Calculated properties

vacant O site near the boundary between a nitrided SiO2 film and the polar faces of the 4H polytype of SiC, 5.4 Å into the amorphous SiO2 from interface 2, the C face, (000-1), of 4H-SiC against nitrided SiO2, at a site bonded to 2 Si by TASK (remark: one site in one model; a metastable level in HSE06; a lower state of another sort isn't counted; not converged with the cell's size; the same calculation in HSE06 missed its lab check) → trap energy E_T − E_V for the +2/+1 transition, with E_V of 4H-SiC 0.52 eV